Computed values

reaction Ru(PhEt)(chd)* → Ru(chd)* + PhEt* on Ru(10-11), PhEt: ethylbenzene, chd: 1,3-cyclohexadiene
functional: rev-vdW-DF2
remark: this method missed its lab check; the path may rise further; only an estimate, as no saddle converged
energy barrier for the surface reaction from the adsorbed initial state: 0.84 eV
transition-state level on the energy profile, with the gas-phase reactant as zero: -1.32 eV